Relaxed structures from a DFT study of the reaction N-AlCl2* + NH2 → N-AlCl(NH2)* + Cl (ligand's substitution by a radical; following N-H* + AlCl3 → N-AlCl2* + HCl; the grafted Al is bonded to one N and two NH2 of the surface) on AlN(10-10), with one NH2 on each top Al and one H on each top N

They can include metastable forms, forms that only their symmetry keeps from distorting, and reference structures, such as a clean host or a free molecule. Many lattices were held, and may come from another functional. Learned potentials proposed many of the starting structures, and made any amorphous part.

A slab (49 Al, 2 Cl, 37 H and 61 N atoms, net moment 1 μB), relaxed in r2SCAN+rVV10 with the first 72 atoms held:
149
Lattice="10.556 0 0 -4.6852 8.7729 0 0 0 30" pbc="T T F"
H 1.182 0.505 6
H 3.919 1.971 6
H 6.657 3.428 6
H -1.161 4.895 6
H 1.577 6.352 6
H 4.315 7.818 6
H 2.739 0.37 6.476
H 5.476 1.83 6.475
H 8.215 3.294 6.476
H 0.396 4.754 6.476
H 3.135 6.218 6.476
H 5.872 7.679 6.476
N 1.778 0.233 6.77
N 4.515 1.695 6.77
N 7.253 3.156 6.771
N -0.566 4.62 6.77
N 2.173 6.081 6.771
N 4.91 7.544 6.77
H 8.093 1.277 7.665
H 0.274 2.738 7.665
H 3.012 4.201 7.665
H 5.75 5.662 7.665
H -2.068 7.125 7.665
H 0.67 8.586 7.665
Al 1.391 0.721 8.49
Al 4.128 2.183 8.49
Al 6.866 3.645 8.49
Al -0.952 5.107 8.49
Al 1.786 6.569 8.49
Al 4.524 8.031 8.49
N 8.298 0.921 8.607
N 0.48 2.384 8.607
N 3.218 3.846 8.607
N 5.956 5.308 8.607
N -1.863 6.77 8.607
N 0.875 8.232 8.607
N 3.023 0.95 9.423
N 5.761 2.412 9.423
N -2.057 3.875 9.423
N 0.681 5.337 9.423
N 3.418 6.799 9.423
N -4.4 8.261 9.423
Al 6.633 0.752 9.457
Al 9.371 2.214 9.457
Al 1.553 3.676 9.457
Al 4.29 5.138 9.457
Al 7.028 6.6 9.457
Al -0.79 8.062 9.457
Al 0.003 0.001 11.213
N 6.924 0.212 11.232
Al 2.741 1.463 11.213
N -0.894 1.674 11.232
Al 5.479 2.925 11.213
N 1.843 3.136 11.232
Al -2.339 4.387 11.213
N 4.581 4.598 11.232
Al 0.398 5.849 11.213
N -3.237 6.06 11.232
Al 3.136 7.311 11.213
N -0.499 7.522 11.232
Al 5.278 0.001 12.131
N 1.648 0.213 12.116
Al 8.016 1.463 12.131
N 4.386 1.676 12.116
Al 0.198 2.925 12.131
N 7.124 3.138 12.116
Al 2.936 4.387 12.131
N -0.694 4.6 12.116
Al 5.673 5.849 12.131
N 2.043 6.062 12.116
Al -2.145 7.311 12.131
N 4.781 7.524 12.116
Al 1.371 0.735 13.904
N 8.296 0.941 13.917
Al 4.109 2.192 13.908
N 0.477 2.408 13.914
Al 6.843 3.657 13.903
N 3.215 3.866 13.919
Al -0.971 5.117 13.907
N 5.948 5.33 13.917
Al 1.766 6.58 13.903
N -1.867 6.789 13.918
Al 4.503 8.04 13.908
N 0.871 8.255 13.917
Al 6.65 0.734 14.811
N 3.015 0.942 14.807
Al -1.168 2.196 14.814
N 5.756 2.407 14.807
Al 1.57 3.652 14.817
N 8.488 3.866 14.797
Al 4.307 5.115 14.822
N 0.681 5.331 14.806
Al 7.04 6.579 14.816
N 3.407 6.787 14.808
Al -0.778 8.042 14.81
N -4.402 8.256 14.798
Al -0.002 0.033 16.571
N 6.925 0.206 16.6
Al 2.751 1.49 16.595
N -0.881 1.686 16.596
Al 5.445 2.932 16.592
N 1.839 3.131 16.602
Al 8.188 4.405 16.57
N 4.585 4.603 16.612
Al 0.392 5.864 16.583
N 7.305 6.056 16.601
Al 3.124 7.322 16.586
N -0.493 7.521 16.6
Al 5.263 0.033 17.442
N 1.667 0.189 17.43
N 7.129 3.107 17.427
N -0.705 4.595 17.396
N 4.788 7.529 17.4
Al 8.049 1.43 17.529
N 4.38 1.687 17.472
Al 0.197 2.939 17.534
Al 2.964 4.311 17.537
Al 5.663 5.862 17.539
N 2.066 6.011 17.472
Al -2.134 7.268 17.53
H -0.868 4.985 18.339
H 4.555 7.896 18.34
H 1.52 0.451 18.411
H 6.995 3.362 18.412
H 1.894 6.325 18.433
N 8.407 0.853 19.226
N -1.829 6.665 19.23
N 0.364 2.704 19.31
N 3.393 3.661 19.257
N 5.714 5.602 19.33
N 0.628 8.747 19.308
Al 4.313 1.859 19.392
H 9.32 1.218 19.51
H -2.591 6.063 19.537
H 4.053 4.356 19.634
H 1.546 8.764 19.744
H 1.014 2.14 19.839
H 0.108 8.007 19.771
H 2.597 3.674 19.901
H 6.038 4.815 19.878
H 5.673 6.411 19.939
H 7.785 1.146 19.973
H -0.091 3.338 19.954
H -1.741 7.351 19.973
Cl 2.761 0.947 20.696
Cl 5.935 2.637 20.696
N 2.059 3.676 22.046
H 2.958 3.449 22.488
H 1.395 3.087 22.563

A slab (49 Al, 1 Cl, 37 H and 61 N atoms), relaxed in r2SCAN+rVV10 with the first 72 atoms held:
148
Lattice="10.556 0 0 -4.6852 8.7729 0 0 0 30" pbc="T T F"
H 1.182 0.505 6
H 3.919 1.971 6
H 6.657 3.428 6
H -1.161 4.895 6
H 1.577 6.352 6
H 4.315 7.818 6
H 2.739 0.37 6.476
H 5.476 1.83 6.475
H 8.215 3.294 6.476
H 0.396 4.754 6.475
H 3.135 6.218 6.476
H 5.872 7.679 6.476
N 1.778 0.233 6.77
N 4.515 1.695 6.77
N 7.253 3.156 6.771
N -0.566 4.62 6.77
N 2.173 6.081 6.771
N 4.91 7.544 6.77
H 8.093 1.277 7.665
H 0.274 2.738 7.665
H 3.012 4.201 7.665
H 5.75 5.662 7.665
H -2.068 7.125 7.665
H 0.67 8.586 7.665
Al 1.391 0.721 8.49
Al 4.128 2.183 8.49
Al 6.866 3.645 8.49
Al -0.952 5.107 8.49
Al 1.786 6.569 8.49
Al 4.524 8.031 8.49
N 8.298 0.921 8.607
N 0.48 2.384 8.607
N 3.218 3.846 8.607
N 5.956 5.308 8.607
N -1.863 6.77 8.607
N 0.875 8.232 8.607
N 3.023 0.95 9.423
N 5.761 2.412 9.423
N -2.057 3.875 9.423
N 0.681 5.337 9.423
N 3.418 6.799 9.423
N -4.4 8.261 9.423
Al 6.633 0.752 9.457
Al 9.371 2.214 9.457
Al 1.553 3.676 9.457
Al 4.29 5.138 9.457
Al 7.028 6.6 9.457
Al -0.79 8.062 9.457
Al 0.003 0.001 11.213
N 6.924 0.212 11.232
Al 2.741 1.463 11.213
N -0.894 1.674 11.232
Al 5.479 2.925 11.213
N 1.843 3.136 11.232
Al -2.339 4.387 11.213
N 4.581 4.598 11.232
Al 0.398 5.849 11.213
N -3.237 6.06 11.232
Al 3.136 7.311 11.213
N -0.499 7.522 11.232
Al 5.278 0.001 12.131
N 1.648 0.213 12.116
Al 8.016 1.463 12.131
N 4.386 1.676 12.116
Al 0.198 2.925 12.131
N 7.124 3.138 12.116
Al 2.936 4.387 12.131
N -0.694 4.6 12.116
Al 5.673 5.849 12.131
N 2.043 6.062 12.116
Al -2.145 7.311 12.131
N 4.781 7.524 12.116
Al 1.371 0.735 13.905
N 8.297 0.942 13.919
Al 4.11 2.193 13.909
N 0.474 2.407 13.918
Al 6.844 3.656 13.905
N 3.214 3.865 13.92
Al -0.972 5.117 13.908
N 5.95 5.33 13.915
Al 1.766 6.581 13.9
N -1.868 6.789 13.917
Al 4.505 8.041 13.907
N 0.872 8.255 13.915
Al 6.649 0.737 14.81
N 3.012 0.947 14.802
Al -1.168 2.192 14.822
N 5.758 2.409 14.808
Al 1.568 3.652 14.82
N 8.489 3.862 14.802
Al 4.31 5.11 14.819
N 0.682 5.331 14.8
Al 7.039 6.579 14.814
N 3.41 6.784 14.803
Al -0.78 8.047 14.807
N -4.404 8.257 14.804
Al 0.011 0.036 16.581
N 6.925 0.208 16.596
Al 2.75 1.488 16.595
N -0.882 1.682 16.616
Al 5.449 2.917 16.603
N 1.83 3.137 16.612
Al 8.186 4.401 16.574
N 4.592 4.593 16.608
Al 0.394 5.877 16.571
N 7.301 6.05 16.597
Al 3.116 7.326 16.571
N -0.492 7.524 16.59
N 1.671 0.184 17.426
N 7.14 3.094 17.445
N -0.701 4.614 17.385
N 4.785 7.527 17.389
Al 5.258 0.033 17.45
Al 8.048 1.416 17.545
N 4.377 1.684 17.465
Al 0.186 2.944 17.537
Al 2.975 4.32 17.526
Al 5.663 5.849 17.529
N 2.069 6.017 17.46
Al -2.133 7.268 17.52
H -0.861 4.971 18.336
H 1.619 0.466 18.418
H 6.978 3.368 18.422
H 1.901 6.351 18.414
H 4.562 7.774 18.356
N 3.275 3.633 19.249
N -1.83 6.725 19.244
N 8.264 0.868 19.275
N 0.35 2.678 19.347
N 5.648 5.595 19.321
N 0.6 8.696 19.309
Al 4.21 1.772 19.403
H -2.483 6.022 19.58
H 9.095 0.452 19.673
H -0.419 2.13 19.722
H 2.402 3.44 19.74
H 0.082 7.923 19.722
H 1.525 8.737 19.732
H 3.8 4.31 19.804
H 5.867 4.752 19.839
H 0.336 3.534 19.897
H 5.843 6.382 19.928
H -1.927 7.514 19.884
H 7.792 1.377 20.016
N 2.815 0.963 20.269
H 1.962 1.484 20.444
Cl 5.86 2.633 20.665
H 3.04 0.425 21.099

A slab (49 Al, 1 Cl, 37 H and 61 N atoms), relaxed in r2SCAN+rVV10 with the first 72 atoms held:
148
Lattice="10.556 0 0 -4.6852 8.7729 0 0 0 30" pbc="T T F"
H 1.182 0.505 6
H 3.919 1.971 6
H 6.657 3.428 6
H -1.161 4.895 6
H 1.577 6.352 6
H 4.315 7.818 6
H 2.739 0.37 6.476
H 5.476 1.83 6.475
H 8.215 3.294 6.476
H 0.396 4.754 6.475
H 3.135 6.218 6.476
H 5.872 7.679 6.476
N 1.778 0.233 6.77
N 4.515 1.695 6.77
N 7.253 3.156 6.771
N -0.566 4.62 6.77
N 2.173 6.081 6.771
N 4.91 7.544 6.77
H 8.093 1.277 7.665
H 0.274 2.738 7.665
H 3.012 4.201 7.665
H 5.75 5.662 7.665
H -2.068 7.125 7.665
H 0.67 8.586 7.665
Al 1.391 0.721 8.49
Al 4.128 2.183 8.49
Al 6.866 3.645 8.49
Al -0.952 5.107 8.49
Al 1.786 6.569 8.49
Al 4.524 8.031 8.49
N 8.298 0.921 8.607
N 0.48 2.384 8.607
N 3.218 3.846 8.607
N 5.956 5.308 8.607
N -1.863 6.77 8.607
N 0.875 8.232 8.607
N 3.023 0.95 9.423
N 5.761 2.412 9.423
N -2.057 3.875 9.423
N 0.681 5.337 9.423
N 3.418 6.799 9.423
N -4.4 8.261 9.423
Al 6.633 0.752 9.457
Al 9.371 2.214 9.457
Al 1.553 3.676 9.457
Al 4.29 5.138 9.457
Al 7.028 6.6 9.457
Al -0.79 8.062 9.457
Al 0.003 0.001 11.213
N 6.924 0.212 11.232
Al 2.741 1.463 11.213
N -0.894 1.674 11.232
Al 5.479 2.925 11.213
N 1.843 3.136 11.232
Al -2.339 4.387 11.213
N 4.581 4.598 11.232
Al 0.398 5.849 11.213
N -3.237 6.06 11.232
Al 3.136 7.311 11.213
N -0.499 7.522 11.232
Al 5.278 0.001 12.131
N 1.648 0.213 12.116
Al 8.016 1.463 12.131
N 4.386 1.676 12.116
Al 0.198 2.925 12.131
N 7.124 3.138 12.116
Al 2.936 4.387 12.131
N -0.694 4.6 12.116
Al 5.673 5.849 12.131
N 2.043 6.062 12.116
Al -2.145 7.311 12.131
N 4.781 7.524 12.116
Al 1.37 0.733 13.898
N 8.288 0.937 13.92
Al 4.114 2.193 13.902
N 0.474 2.409 13.915
Al 6.852 3.662 13.9
N 3.215 3.868 13.919
Al -0.97 5.12 13.912
N 5.948 5.33 13.918
Al 1.76 6.58 13.908
N -1.865 6.789 13.92
Al 4.5 8.038 13.905
N 0.869 8.253 13.922
Al 6.645 0.728 14.826
N 3.018 0.936 14.783
Al 9.377 2.2 14.807
N 5.77 2.41 14.785
Al 1.565 3.662 14.812
N -2.065 3.875 14.806
Al 4.305 5.12 14.822
N 0.674 5.338 14.828
Al -3.511 6.573 14.819
N 3.401 6.788 14.811
Al -0.775 8.034 14.823
N -4.402 8.248 14.783
Al -0.015 0.03 16.542
Al 2.751 1.508 16.549
N 6.9 0.184 16.636
N 9.646 1.669 16.58
Al 5.478 2.961 16.554
N 1.837 3.144 16.589
Al -2.348 4.402 16.597
N 4.592 4.616 16.614
Al 0.391 5.852 16.624
N 7.317 6.055 16.611
Al 3.118 7.311 16.592
N -0.496 7.513 16.631
N 1.658 0.218 17.378
N 4.389 1.727 17.377
N 7.14 3.106 17.424
N -0.679 4.568 17.448
N 4.785 7.531 17.385
Al 5.226 0.057 17.481
Al 8.029 1.425 17.541
Al 0.198 2.881 17.509
Al 2.986 4.293 17.542
N 2.08 5.996 17.504
Al -2.163 7.3 17.537
Al 5.673 5.87 17.557
H 1.51 0.552 18.335
H 4.622 7.939 18.32
H 7.014 3.352 18.42
H -0.921 4.72 18.447
H 1.91 6.309 18.465
N 8.338 0.81 19.237
N 0.517 2.375 19.248
Al 4.478 2.019 19.253
N 3.155 3.456 19.261
N 5.683 5.601 19.349
N -1.928 7.145 19.337
N 4.927 0.106 19.372
H 0.122 1.473 19.506
H 2.207 3.062 19.481
H -0.567 8.197 19.525
H 7.659 0.198 19.673
H 6.493 5.159 19.784
H -1.755 6.229 19.764
H 8.558 1.535 19.92
H 0.047 3.011 19.902
H 5.48 6.422 19.909
H -2.694 7.524 19.886
H 3.431 4.086 20.014
H 0.893 8.717 20.134
N 5.649 2.661 20.414
Cl -1.91 4.121 20.431
H 6.511 2.236 20.719
H 5.684 3.636 20.667

A slab (49 Al, 2 Cl, 37 H and 61 N atoms, net moment 1 μB), relaxed in r2SCAN+rVV10 with the first 72 atoms held:
149
Lattice="10.556 0 0 -4.6852 8.7729 0 0 0 30" pbc="T T F"
H 1.182 0.505 6
H 3.919 1.971 6
H 6.657 3.428 6
H -1.161 4.895 6
H 1.577 6.352 6
H 4.315 7.818 6
H 2.739 0.37 6.476
H 5.476 1.83 6.475
H 8.215 3.294 6.476
H 0.396 4.754 6.476
H 3.135 6.218 6.476
H 5.872 7.679 6.476
N 1.778 0.233 6.77
N 4.515 1.695 6.77
N 7.253 3.156 6.771
N -0.566 4.62 6.77
N 2.173 6.081 6.771
N 4.91 7.544 6.77
H 8.093 1.277 7.665
H 0.274 2.738 7.665
H 3.012 4.201 7.665
H 5.75 5.662 7.665
H -2.068 7.125 7.665
H 0.67 8.586 7.665
Al 1.391 0.721 8.49
Al 4.128 2.183 8.49
Al 6.866 3.645 8.49
Al -0.952 5.107 8.49
Al 1.786 6.569 8.49
Al 4.524 8.031 8.49
N 8.298 0.921 8.607
N 0.48 2.384 8.607
N 3.218 3.846 8.607
N 5.956 5.308 8.607
N -1.863 6.77 8.607
N 0.875 8.232 8.607
N 3.023 0.95 9.423
N 5.761 2.412 9.423
N -2.057 3.875 9.423
N 0.681 5.337 9.423
N 3.418 6.799 9.423
N -4.4 8.261 9.423
Al 6.633 0.752 9.457
Al 9.371 2.214 9.457
Al 1.553 3.676 9.457
Al 4.29 5.138 9.457
Al 7.028 6.6 9.457
Al -0.79 8.062 9.457
Al 0.003 0.001 11.213
N 6.924 0.212 11.232
Al 2.741 1.463 11.213
N -0.894 1.674 11.232
Al 5.479 2.925 11.213
N 1.843 3.136 11.232
Al -2.339 4.387 11.213
N 4.581 4.598 11.232
Al 0.398 5.849 11.213
N -3.237 6.06 11.232
Al 3.136 7.311 11.213
N -0.499 7.522 11.232
Al 5.278 0.001 12.131
N 1.648 0.213 12.116
Al 8.016 1.463 12.131
N 4.386 1.676 12.116
Al 0.198 2.925 12.131
N 7.124 3.138 12.116
Al 2.936 4.387 12.131
N -0.694 4.6 12.116
Al 5.673 5.849 12.131
N 2.043 6.062 12.116
Al -2.145 7.311 12.131
N 4.781 7.524 12.116
Al 1.371 0.735 13.904
N 8.297 0.942 13.918
Al 4.109 2.192 13.908
N 0.477 2.408 13.915
Al 6.843 3.657 13.904
N 3.215 3.866 13.919
Al -0.971 5.117 13.908
N 5.949 5.33 13.916
Al 1.766 6.58 13.904
N -1.867 6.789 13.918
Al 4.504 8.04 13.908
N 0.871 8.254 13.917
Al 6.651 0.734 14.811
N 3.015 0.942 14.806
Al -1.167 2.196 14.816
N 5.756 2.407 14.806
Al 1.569 3.652 14.817
N 8.488 3.866 14.798
Al 4.307 5.115 14.821
N 0.681 5.331 14.807
Al 7.04 6.579 14.816
N 3.407 6.787 14.808
Al -0.778 8.042 14.81
N -4.402 8.256 14.798
Al -0.001 0.035 16.571
N 6.927 0.207 16.6
Al 2.752 1.49 16.593
N -0.879 1.688 16.599
Al 5.446 2.932 16.592
N 1.839 3.131 16.602
Al 8.188 4.406 16.571
N 4.587 4.603 16.61
Al 0.392 5.865 16.584
N 7.304 6.057 16.602
Al 3.124 7.322 16.587
N -0.493 7.521 16.6
Al 5.265 0.032 17.443
N 1.668 0.191 17.429
N 7.129 3.107 17.428
N -0.707 4.597 17.396
N 4.789 7.531 17.399
Al 8.05 1.431 17.53
N 4.381 1.686 17.47
Al 0.199 2.944 17.539
Al 2.965 4.313 17.531
Al 5.662 5.862 17.538
N 2.067 6.012 17.473
Al -2.134 7.27 17.529
H -0.862 4.986 18.34
H 4.554 7.892 18.34
H 1.525 0.456 18.41
H 6.992 3.363 18.413
H 1.898 6.325 18.434
N 8.403 0.855 19.228
N 3.387 3.653 19.249
N -1.833 6.671 19.23
N 0.398 2.757 19.318
N 5.691 5.602 19.333
N 0.624 8.744 19.309
Al 4.305 1.85 19.392
H 9.328 1.179 19.517
H -2.575 6.044 19.534
H 4.026 4.353 19.647
H 0.102 7.998 19.762
H 1.537 8.762 19.755
H 0.992 2.147 19.863
H 2.566 3.654 19.859
H 6.027 4.817 19.876
H 5.703 6.422 19.929
H 7.79 1.161 19.977
H -0.198 3.267 19.958
H -1.765 7.358 19.974
Cl 2.748 0.946 20.68
Cl 5.925 2.636 20.699
N 3.041 4.202 22.163
H 3.885 4.765 22.333
H 3.317 3.272 22.506

A slab (49 Al, 2 Cl, 37 H and 61 N atoms, net moment 1 μB), relaxed in r2SCAN+rVV10 with the first 72 atoms held:
149
Lattice="10.556 0 0 -4.6852 8.7729 0 0 0 30" pbc="T T F"
H 1.182 0.505 6
H 3.919 1.971 6
H 6.657 3.428 6
H -1.161 4.895 6
H 1.577 6.352 6
H 4.315 7.818 6
H 2.739 0.37 6.476
H 5.476 1.83 6.475
H 8.215 3.294 6.476
H 0.396 4.754 6.475
H 3.135 6.218 6.476
H 5.872 7.679 6.476
N 1.778 0.233 6.77
N 4.515 1.695 6.77
N 7.253 3.156 6.771
N -0.566 4.62 6.77
N 2.173 6.081 6.771
N 4.91 7.544 6.77
H 8.093 1.277 7.665
H 0.274 2.738 7.665
H 3.012 4.201 7.665
H 5.75 5.662 7.665
H -2.068 7.125 7.665
H 0.67 8.586 7.665
Al 1.391 0.721 8.49
Al 4.128 2.183 8.49
Al 6.866 3.645 8.49
Al -0.952 5.107 8.49
Al 1.786 6.569 8.49
Al 4.524 8.031 8.49
N 8.298 0.921 8.607
N 0.48 2.384 8.607
N 3.218 3.846 8.607
N 5.956 5.308 8.607
N -1.863 6.77 8.607
N 0.875 8.232 8.607
N 3.023 0.95 9.423
N 5.761 2.412 9.423
N -2.057 3.875 9.423
N 0.681 5.337 9.423
N 3.418 6.799 9.423
N -4.4 8.261 9.423
Al 6.633 0.752 9.457
Al 9.371 2.214 9.457
Al 1.553 3.676 9.457
Al 4.29 5.138 9.457
Al 7.028 6.6 9.457
Al -0.79 8.062 9.457
Al 0.003 0.001 11.213
N 6.924 0.212 11.232
Al 2.741 1.463 11.213
N -0.894 1.674 11.232
Al 5.479 2.925 11.213
N 1.843 3.136 11.232
Al -2.339 4.387 11.213
N 4.581 4.598 11.232
Al 0.398 5.849 11.213
N -3.237 6.06 11.232
Al 3.136 7.311 11.213
N -0.499 7.522 11.232
Al 5.278 0.001 12.131
N 1.648 0.213 12.116
Al 8.016 1.463 12.131
N 4.386 1.676 12.116
Al 0.198 2.925 12.131
N 7.124 3.138 12.116
Al 2.936 4.387 12.131
N -0.694 4.6 12.116
Al 5.673 5.849 12.131
N 2.043 6.062 12.116
Al -2.145 7.311 12.131
N 4.781 7.524 12.116
Al 1.372 0.734 13.904
N 8.296 0.942 13.916
Al 4.109 2.193 13.908
N 0.476 2.407 13.914
Al 6.843 3.658 13.904
N 3.214 3.866 13.918
Al -0.971 5.117 13.909
N 5.95 5.331 13.916
Al 1.763 6.579 13.903
N -1.867 6.789 13.92
Al 4.504 8.04 13.907
N 0.869 8.254 13.915
Al 6.648 0.736 14.806
N 3.015 0.942 14.806
Al -1.169 2.196 14.813
N 5.757 2.41 14.808
Al 1.568 3.652 14.818
N 8.488 3.867 14.802
Al 4.308 5.115 14.817
N 0.678 5.331 14.811
Al 7.042 6.576 14.821
N 3.406 6.786 14.803
Al -0.778 8.042 14.812
N -4.402 8.253 14.799
Al 0.002 0.033 16.569
N 6.92 0.206 16.59
Al 2.752 1.488 16.594
N -0.88 1.683 16.593
Al 5.45 2.936 16.595
N 1.84 3.129 16.603
Al 8.186 4.399 16.58
N 4.589 4.606 16.605
Al 0.386 5.867 16.591
N 7.306 6.053 16.613
Al 3.114 7.323 16.576
N -0.493 7.525 16.603
Al 5.262 0.039 17.449
N 1.669 0.185 17.431
N 7.129 3.096 17.442
N -0.706 4.591 17.403
N 4.777 7.534 17.392
Al 8.05 1.42 17.519
N 4.379 1.695 17.47
Al 0.203 2.931 17.538
Al 2.968 4.314 17.524
Al 5.66 5.866 17.539
N 2.066 6.012 17.469
Al -2.13 7.264 17.55
H 4.542 7.85 18.342
H 1.512 0.469 18.405
H 7.066 3.376 18.432
H -0.831 4.918 18.37
H 1.895 6.327 18.429
N 8.327 0.813 19.233
N 3.405 3.678 19.249
N 5.385 0.052 19.32
N 0.424 2.748 19.315
N 5.619 5.593 19.343
N -1.771 6.775 19.263
Al 4.342 1.883 19.383
H 9.313 0.907 19.479
H 4.048 4.407 19.612
H 6.352 0.037 19.655
H -2.196 5.94 19.658
H 1.022 2.125 19.841
H 2.568 3.656 19.833
H 6.31 5.005 19.804
H 0.192 8.089 19.81
H 7.897 1.413 19.936
H -0.346 3.024 19.918
H 5.607 6.452 19.885
H -1.845 7.483 19.987
Cl 2.81 0.993 20.716
N 5.573 2.567 20.7
Cl 7.909 3.714 20.745
H 5.379 3.431 21.198
H 6.031 1.936 21.351

A slab (49 Al, 2 Cl, 37 H and 61 N atoms, net moment 1 μB), relaxed in r2SCAN+rVV10 with the first 72 atoms held:
149
Lattice="10.556 0 0 -4.6852 8.7729 0 0 0 30" pbc="T T F"
H 1.182 0.505 6
H 3.919 1.971 6
H 6.657 3.428 6
H -1.161 4.895 6
H 1.577 6.352 6
H 4.315 7.818 6
H 2.739 0.37 6.476
H 5.476 1.83 6.475
H 8.215 3.294 6.476
H 0.396 4.754 6.475
H 3.135 6.218 6.476
H 5.872 7.679 6.476
N 1.778 0.233 6.77
N 4.515 1.695 6.77
N 7.253 3.156 6.771
N -0.566 4.62 6.77
N 2.173 6.081 6.771
N 4.91 7.544 6.77
H 8.093 1.277 7.665
H 0.274 2.738 7.665
H 3.012 4.201 7.665
H 5.75 5.662 7.665
H -2.068 7.125 7.665
H 0.67 8.586 7.665
Al 1.391 0.721 8.49
Al 4.128 2.183 8.49
Al 6.866 3.645 8.49
Al -0.952 5.107 8.49
Al 1.786 6.569 8.49
Al 4.524 8.031 8.49
N 8.298 0.921 8.607
N 0.48 2.384 8.607
N 3.218 3.846 8.607
N 5.956 5.308 8.607
N -1.863 6.77 8.607
N 0.875 8.232 8.607
N 3.023 0.95 9.423
N 5.761 2.412 9.423
N -2.057 3.875 9.423
N 0.681 5.337 9.423
N 3.418 6.799 9.423
N -4.4 8.261 9.423
Al 6.633 0.752 9.457
Al 9.371 2.214 9.457
Al 1.553 3.676 9.457
Al 4.29 5.138 9.457
Al 7.028 6.6 9.457
Al -0.79 8.062 9.457
Al 0.003 0.001 11.213
N 6.924 0.212 11.232
Al 2.741 1.463 11.213
N -0.894 1.674 11.232
Al 5.479 2.925 11.213
N 1.843 3.136 11.232
Al -2.339 4.387 11.213
N 4.581 4.598 11.232
Al 0.398 5.849 11.213
N -3.237 6.06 11.232
Al 3.136 7.311 11.213
N -0.499 7.522 11.232
Al 5.278 0.001 12.131
N 1.648 0.213 12.116
Al 8.016 1.463 12.131
N 4.386 1.676 12.116
Al 0.198 2.925 12.131
N 7.124 3.138 12.116
Al 2.936 4.387 12.131
N -0.694 4.6 12.116
Al 5.673 5.849 12.131
N 2.043 6.062 12.116
Al -2.145 7.311 12.131
N 4.781 7.524 12.116
Al 1.372 0.734 13.904
N 8.297 0.942 13.916
Al 4.109 2.193 13.908
N 0.477 2.407 13.915
Al 6.844 3.658 13.904
N 3.214 3.866 13.919
Al -0.971 5.117 13.909
N 5.951 5.331 13.916
Al 1.763 6.579 13.903
N -1.867 6.789 13.92
Al 4.504 8.04 13.907
N 0.869 8.254 13.915
Al 6.648 0.735 14.805
N 3.015 0.942 14.806
Al -1.168 2.196 14.813
N 5.757 2.41 14.807
Al 1.568 3.652 14.819
N 8.488 3.867 14.803
Al 4.308 5.115 14.817
N 0.679 5.331 14.812
Al 7.042 6.577 14.821
N 3.406 6.786 14.803
Al -0.778 8.042 14.812
N -4.402 8.253 14.8
Al 0.002 0.034 16.57
N 6.92 0.207 16.589
Al 2.751 1.488 16.594
N -0.879 1.684 16.595
Al 5.45 2.936 16.594
N 1.84 3.13 16.604
Al 8.187 4.399 16.58
N 4.589 4.606 16.604
Al 0.386 5.867 16.591
N 7.306 6.053 16.612
Al 3.114 7.323 16.576
N -0.493 7.525 16.602
Al 5.262 0.039 17.446
N 1.67 0.185 17.432
N 7.129 3.097 17.442
N -0.707 4.592 17.403
N 4.777 7.534 17.393
Al 8.05 1.421 17.519
N 4.379 1.695 17.469
Al 0.202 2.933 17.54
Al 2.969 4.314 17.524
Al 5.66 5.866 17.537
N 2.066 6.012 17.47
Al -2.131 7.264 17.549
H 4.543 7.849 18.344
H 1.515 0.467 18.407
H 7.064 3.376 18.432
H -0.832 4.925 18.368
H 1.896 6.327 18.431
N 8.326 0.815 19.234
N 3.404 3.678 19.25
N 5.383 0.048 19.318
N 0.422 2.754 19.318
N 5.621 5.591 19.34
N -1.775 6.765 19.26
Al 4.341 1.884 19.384
H 9.312 0.911 19.481
H 4.041 4.409 19.618
H 6.351 0.033 19.651
H -2.219 5.938 19.65
H 1.016 2.127 19.845
H 2.562 3.653 19.83
H 6.3 4.987 19.799
H 0.192 8.083 19.805
H 7.895 1.416 19.935
H -0.348 3.032 19.92
H 5.636 6.45 19.883
H -1.837 7.47 19.987
Cl 2.808 0.99 20.713
N 5.571 2.559 20.701
Cl 7.896 3.706 20.762
H 5.366 3.411 21.215
H 6.027 1.918 21.343
